DFT results

With optB86b-vdW on r2SCAN geometries, we obtain for Pd impurity in cubic ruthenium aluminide in Pm-3m (rich limits set by the pure elements or spontaneous vacancies, ignoring other compounds) (remark: the same calculation in r2SCAN missed its lab check) a Ru-rich equilibrium activation enthalpy of diffusion via V_Ru, with its most stable site as the zero of energy of 3.84 eV and an equilibrium activation energy for diffusion by the Ru vacancy mechanism, relative to its most stable site (Al-rich limit) of 2.59 eV.